First-principles data

Formula, System, Method, Remark, Segregation energy from a substitutional site in bulk RuAl (negative if bound) [eV]
Al substituting for Ru at the Σ5 (310)[001] symmetric tilt grain boundary in RuAl with the CsCl structure, "one antisite atom per 0.84 nm², at an Ru site 0.6 Å from the boundary plane", r2SCAN, not checked against measurements, 0.32